Ga2SSeTe (No. 8), (010) surface, slab thickness = 3.9 Å | HISS | ionisation energy 6.41 eV
V3Se4 (No. 12), (110) surface, slab thickness = 6.4 Å | r2SCAN meta-GGA (remark: not the ground state) | ionisation energy 5.08 eV
MgAc2O4 (I4/mmm), (100) surface, 3.9 Å film | SOGGA | ionisation energy 4.11 eV
Cs2VOF5 (I4mm), (100) surface, 9.3 Å film | optPBE-vdW | ionisation energy 7.71 eV
Ba4GeBr4 (C2/m), (001) surface, 10.0 Å film | HSE06 hybrid DFT | ionisation energy 3.25 eV
MgZn2P2 (P-3m1), (11-20) surface, 3.9 Å film | HISS | ionisation energy 5.63 eV
In5Cl3I2 (No. 12), (100) surface, slab thickness = 6.3 Å | DFT (PBEsol) | ionisation energy 4.76 eV
BiGaSe3 (No. 11), (110) surface, slab thickness = 13.9 Å | HSE06 hybrid DFT | ionisation energy 6.25 eV
PtSSe (No. 164), nanosheet, layer number N = 1 | rVV10 (remark: doubtful) | ionisation energy 6.48 eV
Pb2RuBiO6 (P21/c), (001) surface, 8.3 Å film | HSE06 hybrid DFT (remark: not the ground state) | ionisation energy 5.16 eV
SiC, sheet | HISS | ionisation energy 5.74 eV
Cs2Se (Fdd2), (010) surface, 4.8 Å film | PBEsol+D3(BJ) | ionisation energy 2.59 eV
Pb6S5Te (No. 10), (110) surface, slab thickness = 11.0 Å | r2SCAN meta-GGA | ionisation energy 5.02 eV
Hg2Zn2SeTe3 (P3m1), (11-20) surface, 10.9 Å film | HSE06 hybrid DFT | ionisation energy 5.60 eV
MgCdSSe (No. 26), (010) surface, slab thickness = 21.5 Å | r2SCAN meta-GGA | ionisation energy 6.38 eV
BaTeI (No. 71), (010) surface, slab thickness = 6.5 Å | EV93 | ionisation energy 4.76 eV
Ga4AlP5 (No. 160), (11-20) surface, slab thickness = 5.8 Å | r2SCAN meta-GGA | ionisation energy 5.72 eV
Pb2FeTaO6 (No. 87), (100) surface, slab thickness = 11.2 Å | HSE06 hybrid DFT (remark: not the ground state) | ionisation energy 6.43 eV
K3CrH6 (Fm-3m), (110) surface, 11.9 Å film | DFT (PBEsol) | ionisation energy 3.40 eV
In5GaTeSe5, nanosheet | HSE06 hybrid DFT (remark: doubtful) | ionisation energy 6.16 eV
Sr2CaI6, nanosheet | HSEsol | ionisation energy 7.58 eV
BiSbSeTe2, nanosheet | HSE12s (remark: doubtful) | ionisation energy 5.58 eV
PuOCl (No. 129), (100) surface, slab thickness = 9.8 Å | PBEsol+U+SOC (remark: doubtful: the run may have ended in a false, metastable or unconverged electronic or spin state) | ionisation energy 4.37 eV
Pb2SeTe (No. 141), (100) surface, slab thickness = 15.7 Å | BLYP | ionisation energy 4.19 eV